compound & system & theory & remark & smallest bonded Zr–O distance [angstrom] & length of the longest zirconium–oxygen bond [angstrom] & bond length between surface Zr and adsorbate O [angstrom] \\
\hline
(-111)-oriented monoclinic ZrO2 after surface hydroxylation (4.5 × 10¹⁴ OH/cm² in bridging sites) & surface Zr atom (bonded to 6 O, and to O of the adsorbate; 1.3 Å below the adsorbate-free surface's top heavy atom) beside intact adsorbed H2O2, areal coverage of 0.75 per square nanometer & r2SCAN+rVV10 & at best metastable, as a reacted form is lower; a bond of the surface opens & 2.04 & 2.24 & 2.28 \\